Rb$_{5}$AgP$_{2}$ (P6$_{3}$/mmc, hexagonal) by HSE06 → calculated energy band gap 0.87 eV
ScMgPdCu (F-43m) by r2SCAN → ⟨V$_{Bader}$⟩(Sc) 10.9 Å³, ⟨V$_{Bader}$⟩(Mg) 5.8 Å³, ⟨V$_{Bader}$⟩(Pd) 27.6 Å³, ⟨V$_{Bader}$⟩(Cu) 21.6 Å³
Y$_{2}$Pt$_{12}$Si$_{7}$ (P$\bar{3}$, trigonal) by r2SCAN → V/N 15.8 Å^3/atom
YBiCr$_{2}$O$_{8}$ (F222, orthorhombic) by r²SCAN+U shifted to the HSE06 gap → refractive index along the a axis at 589 nm 2.34, n$_{b}$(589 nm) 2.42, refractive index for 589 nm light polarised parallel to the c-axis 2.45